Task: estimate the PET-OMat-S+D3(BJ) (machine-learned potential) result for Bi incorporated on the Hf sublattice in Mg2GeHfO6 (R3) (1 of 4 replaced).
Answer: substitution energy 7.96 eV